{"formula": "Sb2SnSe5", "sg": "P1", "case": "neutral Se vacancy (site 1 of 5), 32-atom cell, from the pure elements", "xc": "r²SCAN+D3(BJ)", "energy of formation [eV]": 1.27}
{"formula": "Mg15Y", "sg": "P-6m2", "case": "Cd substituting for Mg (site 1 of 5), 1 in 45", "xc": "GGA-PBEsol", "substitutional energy [eV]": -0.25}
{"formula": "I6Li2Pd", "sg": "P-31m", "xc": "PET-OMAD-S+D3(BJ) (machine-learned potential)", "softest optical mode frequency at q = 0 (negative if unstable) [cm⁻¹]": 25.78}
{"formula": "Ag5Sn", "sg": "Cmmm", "case": "(010) surface, 18.1 Å film", "xc": "GGA-PBEsol", "surface energy per unit area [J/m2]": 1.19}
{"formula": "Au4MgTi", "sg": "Cmmm", "case": "(010) facet, 12.9 Å thick layer", "xc": "r²SCAN", "N(E) within ~0.2 eV of E_F [states/eV per atom]": 0.672}
{"formula": "CuF6MgNa", "sg": "P312", "case": "(11-20) facet, 7.7 Å thick layer", "xc": "r²SCAN", "remark": "doubtful: the run may have ended in a false, metastable or unconverged electronic or spin state", "surface energy per unit area [J/m2]": 0.83}
{"formula": "Ba2Bi2O7", "sg": "Imma", "case": "Rb substituting for Ba (site 2 of 2), 1 in 8", "xc": "r²SCAN", "a [angstrom]": 7.993, "b lattice parameter [angstrom]": 11.09, "c-axis length [angstrom]": 8.192, "average distance from the impurity site to the 8 nearest atoms [angstrom]": 2.945, "relative variation of the volume per atom [%]": 0.418}
{"formula": "AuNb4", "sg": "C2/m", "case": "(100) facet, 20.2 Å thick layer", "xc": "r²SCAN", "mean nearest-neighbor separation [angstrom]": 2.744, "film thickness measured between the outermost atomic centers [angstrom]": 18.91, "shortest interatomic distance d_min [angstrom]": 2.744}
{"formula": "Ga2S2Se2Zn", "sg": "P1", "xc": "GGA-PBEsol", "mean atomic volume [A^3/atom]": 22.1}
{"formula": "S5Sc6", "sg": "C2/m", "case": "(110) facet, 10.3 Å thick layer", "xc": "r²SCAN+D3(BJ)", "work function φ [eV]": 2.91}
{"formula": "BaRhPtIn2", "sg": "P4/nmm", "case": "(100) surface, 4.6 Å film", "xc": "GGA-PBEsol", "work function φ [eV]": 3.33}
{"formula": "Cl5Cs2MoO", "sg": "I4mm", "case": "(100) facet, 7.2 Å thick layer", "xc": "r²SCAN+D3(BJ)", "magnetization M [μB/atom]": 0.11}
{"formula": "Au2GaSr", "sg": "P63/mmc", "xc": "r²SCAN", "a [angstrom]": 4.524, "c-axis length [angstrom]": 10.63}
{"formula": "Ge2Ta2Ti", "sg": "P4/mbm", "case": "(100) facet, 10.1 Å thick layer", "xc": "r²SCAN", "mean nearest-neighbor separation [angstrom]": 2.607, "film thickness measured between the outermost atomic centers [angstrom]": 8.828, "shortest interatomic distance d_min [angstrom]": 2.578}
{"formula": "NbCuAl", "sg": "I4mm", "case": "(100) surface, 8.6 Å film", "xc": "BEEF-vdW", "N(E) within ~0.2 eV of E_F [states/eV per atom]": 0.370}
{"formula": "Ag6Cu", "sg": "I4/mmm", "case": "Cd atom occupying an Ag lattice site (site 1 of 3), substitution level 1/30", "xc": "GGA-PBEsol", "substitutional energy [eV]": -0.22}
{"formula": "O5VY2", "sg": "C2/c", "case": "Nb atom occupying a vanadium lattice site, substitution level 1/4", "xc": "AM05", "net spin magnetic moment per cell [Bohr magnetons]": 4, "maximum local spin moment [Bohr magnetons]": 1.620}
{"formula": "S8Zr5", "sg": "R-3m", "case": "Te atom occupying a S lattice site (4-fold site), substitution level 1/32", "xc": "DFT-LDA", "remark": "doubtful: the cells may differ in a second way, such as a distortion that only some of them made, so their differences needn't come from the stated change", "N(E) within ~0.4 eV of E_F [states/eV per atom]": 0.406}
{"formula": "Ba2O8SrV2", "sg": "R-3m", "case": "neutral native Sr interstitial, cell size N_atoms = 26", "xc": "r²SCAN", "maximum change in position of a host atom [angstrom]": 0.512}
{"formula": "CoPd2Al3", "sg": "P4/mmm", "case": "(110) surface, 8.2 Å film", "xc": "GGA-PBEsol", "N(E) within ~0.2 eV of E_F [states/eV per atom]": 0.421, "spin polarization P close to the Fermi level [%]": -15.79, "maximum local spin moment [Bohr magnetons]": 0.507}
{"formula": "Pt2S8Se2Sn3", "sg": "P3m1", "case": "neutral S vacancy (site 3 of 8), cell size N_atoms = 60", "xc": "HSE06+D3(BJ)", "calculated largest energy gap near the Fermi level [eV]": 0.997, "calculated occupied-unoccupied gap [eV]": 0.997}
{"formula": "PdCrO4", "sg": "Cmmm", "xc": "GGA-PBEsol", "N(E) within ~0.2 eV of E_F [states/eV per atom]": 0.383, "spin polarization P close to the Fermi level [%]": 25.31, "maximum local spin moment [Bohr magnetons]": 1.469}
{"formula": "Au6CaLa2", "sg": "P6/mmm", "xc": "HSE", "mean atomic volume [A^3/atom]": 24.1}
{"formula": "Pt2Si2Zn", "sg": "C2/m", "case": "(110) facet, 8.2 Å thick layer", "xc": "r²SCAN", "remark": "doubtful: it includes the strain energy of another functional's geometry", "surface energy per unit area [J/m2]": 1.33}